Simulation summary

1. Cu in Fm-3m, decohesion at a (111) layer of palladium atoms substituting for copper, palladium sheet concentration 4.52/nm², equivalent to 1 in every 4 primitive planar cells, neutral supercell, split at an interlayer distance of 2.06 Å: PBEsol on rescaled r2SCAN geometries (remark: not checked against measurements) change in the rigid work of separation per Pd atom (from the pure crystal's) -0.08 eV, peak traction (in rigid separation, estimated at r2SCAN's peak opening) 23.7 GPa, relative change in the peak traction (from the pure crystal's, estimated at r2SCAN's peak opening) 0.1 %
2. Sn-doped Si3Ge (P-4m2, 1.5×10²¹ cm⁻³, 4.17% of Si sites substituted), ordered alloy, periodic array of neutral dopants, site beside 2 Si and 2 Ge, at the undoped r2SCAN lattice, site symmetry mm2, no spin-orbit coupling: r²SCAN (remark: not checked against measurements; another form is close in energy, and other methods may prefer it) calculated gap between the doped cell's filled and empty bands (at the sampled k-points) 0.479 eV
3. Cs interstitial in a-Si3N4, charge state +1, averaged over the lowest-energy site in each cell: r²SCAN (remark: a learned potential made the glass; the guest binds to a flaw of the glass in some cells) Bader charge of Cs 0.76 e, net spin moment 0 μB
4. amorphous In-Ga-Zn-O (In:Ga:Zn = 5:1:6), O atom (bonded to 3 In and 1 Zn at 2.07 to 2.22 Å), defect-free quenched configuration #3: r²SCAN (remark: such values missed their lab check; a learned potential made the glass) quadrupole coupling C_Q of ¹⁷O 2.96 MHz, field-gradient asymmetry η 0.41
5. clean m-ZrO2(-111), surface Zr atom (bonded to 6 O, and to Cl of the adsorbate; 1.4 Å below the adsorbate-free surface's top heavy atom; one of 4 alike) beside intact adsorbed HfCl4, coverage 0.75 × 10¹⁴ cm⁻²: PBEsol ΔSCF on r2SCAN+rVV10 geometries (remark: its lab check passed, but had no case like this; partly dissociated, with a bond stretched by over 18%; its calibration, in a metal, may not carry over; less sure for a transition metal in a compound) core-level Zr 3d5/2 binding energy (from the vacuum level of the adsorbate-free surface, calibrated to one measured line) 186.41 eV
6. RuSi in Pm-3m, (210) surface plane, outer planes as cut: Si/Ru/Si/Ru at depths of 0.0/0.7/1.3/2.0 Å: optB88-vdW//rev-vdW-DF2 (remark: not checked against measurements) work function 4.8 eV
7. gas-phase dissociation LaCp3 → LaCp2 + Cp: r2SCAN-D4//ωB97X-D3(BJ) (remark: not checked against measurements) bond dissociation energy at 0 K 3.97 eV
8. amorphous SiO2 with 4.1 OH per nm², reaction O-SiH(NMe2)2* + H2O → O-SiH(NMe2)(OH)* + HNMe2 (co-reactant's ligand exchange; following O-H* + SiH(NMe2)3 → O-SiH(NMe2)2* + HNMe2; the grafted Si is bonded to one O of the surface), 1.45 nm² cell: transition-state theory on r2SCAN+rVV10 (remark: this method missed its lab check on barriers; a higher saddle may lie on the way; one patch of a glass that a learned potential made) log10 of the rate constant of crossing the barrier in s⁻¹ (from the adsorbed state, 300 °C) 10.0, log10 of the rate constant of crossing the barrier in s⁻¹ (from the adsorbed state, 400 °C) 10.5